DFT results

monoclinic IO2F (Cc)
functional: r²SCAN
density: 4.33 g/cm³
energy above competing phases: 27 meV/atom
cohesive energy: 2.61 eV/atom

PtTe2 (P-3m1)
functional: r2SCAN+rVV10
density: 9.96 g/cm³
energy above competing phases: -80 meV/atom
cohesive energy: 4.10 eV/atom
states at Fermi level: 0.41 per eV per atom
observed: density 9.8 g/cm³ (CdI2 type, single crystal, slightly Pt-deficient, trace S, hydrostatic weighing)

orthorhombic YNiSi2 (Cmcm)
functional: GGA-PBEsol
density: 5.34 g/cm³
states at Fermi level: 0.38 per eV per atom

cubic Ba4Ge (Pm-3m)
functional: r²SCAN
density: 3.51 g/cm³
cohesive energy: 2.65 eV/atom
states at Fermi level: 0.36 per eV per atom

trigonal BaZn2F6 (P-31m)
functional: r²SCAN
density: 4.56 g/cm³
energy above competing phases: 24 meV/atom
cohesive energy: 4.26 eV/atom

DyPd2Tl (Fm-3m)
functional: r²SCAN
density: 12.32 g/cm³
energy above competing phases: 35 meV/atom
states at Fermi level: 0.48 per eV per atom

CsCl-type TlI
functional: r2SCAN+rVV10
density: 7.50 g/cm³
energy above competing phases: 9 meV/atom
cohesive energy: 2.62 eV/atom
observed: density 7.45 g/cm³ (cubic, calculated from unit cell), cohesive energy 98.9 kcal/mol, or 2.14 eV per atom (CsCl type)

LiCuHfS3 (Cmc21)
functional: r²SCAN
density: 5.13 g/cm³
energy above competing phases: 17 meV/atom
cohesive energy: 4.81 eV/atom

Lu3Al5C6 (P31m)
functional: r2SCAN+rVV10
density: 6.79 g/cm³
cohesive energy: 6.09 eV/atom

hexagonal Ba3Hf3O6(BO3)2 (P-62m)
functional: r²SCAN
density: 6.76 g/cm³
energy above competing phases: 18 meV/atom
cohesive energy: 7.00 eV/atom

hexagonal CsCl·3H2O (P-6)
functional: r²SCAN
density: 1.88 g/cm³
energy above competing phases: 69 meV/atom
cohesive energy: 3.42 eV/atom

cubic LaPd3H4 (Pm-3m)
functional: r²SCAN
density: 8.58 g/cm³
energy above competing phases: 316 meV/atom
states at Fermi level: 0.23 per eV per atom

monoclinic NaBiSn2Te4 (C2/m)
functional: r2SCAN+rVV10
density: 6.33 g/cm³
energy above competing phases: 8 meV/atom
cohesive energy: 3.03 eV/atom

orthorhombic Cs2NiSb2 (Cmcm)
functional: r2SCAN+rVV10
density: 5.23 g/cm³
energy above competing phases: 66 meV/atom
cohesive energy: 2.84 eV/atom
states at Fermi level: 0.40 per eV per atom

MgPtSn (P-62m)
functional: r²SCAN
density: 9.78 g/cm³
energy above competing phases: 86 meV/atom
cohesive energy: 4.20 eV/atom
states at Fermi level: 0.32 per eV per atom

Cs2Cu2TiSe4 (P42/mcm)
functional: r²SCAN
density: 5.05 g/cm³
energy above competing phases: -54 meV/atom
cohesive energy: 3.80 eV/atom